K2LiO4V [C2/m] was studied in DFT-r2SCAN, where its net magnetic moment equals 0.0 μB per atom.
Within r2SCAN+rVV10, NaTlS3 [Cm] is found to have a net magnetic moment of 0.0 μB per atom.